Calculated properties

the reaction HCOOH* → CHOH* + O* on Rh(211) precovered with 1.7 (Cp) per nm², 1.78 nm² cell / RPBE//rev-vdW-DF2 (remark: not checked against measurements; the search may have missed a lower arrangement of the layer) / reaction energy for separately adsorbed reactants and products -0.26 eV